Computed values

With GGA-PBE, we obtain for GaNbTe$_{2}$ (P$\bar{3}$m1, trigonal) (using the ScNbTe$_{2}$ cell parameters) an average distance from each atom to its closest neighbor of 2.834 angstrom and a Ga-site bond length averaged over the 6 nearest neighbours of 2.962 angstrom.
With GGA-PBE, we obtain for Y$_{2}$CdZrO$_{6}$ (P2$_{1}$/c, monoclinic) (+3% uniaxial deformation along [100], cell otherwise fixed) an average distance from each atom to its closest neighbor of 2.176 angstrom, a shortest center-to-vertex distance in the Cd coordination polyhedron of 2.233 angstrom and a first-shell Cd bond distance (max.) of 2.250 angstrom.
With GGA-PBE, we obtain for CaZrGe2Si2 (Imm2) (on the lattice of BaZrGe2Si2) an average distance from each atom to its closest neighbor of 2.663 angstrom and a Ca-site bond length averaged over the 16 nearest neighbours of 3.566 angstrom.
With GGA-PBEsol, we obtain for a two-dimensional crystal of ordered In$_{0.5}$Ga$_{0.5}$Te an average distance from each atom to its closest neighbor of 2.674 angstrom, a thickness between the outermost atoms of 5.285 angstrom, an a of 4.153 angstrom and a Te-site bond length averaged over the 3 nearest neighbours of 2.750 angstrom.